At the DFT-r2SCAN level, La2Pt4Ga3 (Cmce) shows a states at Fermi level with spin-orbit coupling of 0.48 per eV per atom.
According to DFT-r2SCAN, TaCoGe (Pnma) has a states at Fermi level with spin-orbit coupling of 0.23 per eV per atom.